Crystal  Case  Method  Remark  net GPC (Rh, 100 °C) [atoms/nm²]  net GPC (Rh, 200 °C) [atoms/nm²]  net GPC (Rh, 300 °C) [atoms/nm²]
thermal ALD of Rh on Rh(211) from Rh(CH2CHCH2)(CO)2, then N2H4  doses: 10 Pa for 2 s then 100 Pa for 10 s, with 5 s purges  a mean-field microkinetic model on rev-vdW-DF2 (worse than guessing on published processes)  this model missed its lab check; every site acts as a step edge in the model; the precursor already loosens a ligand as it lands; the model has no sink for the precursor's carbon, so any that stays limits growth; self-limited growth, with solid C favoured  0.72  2.9  15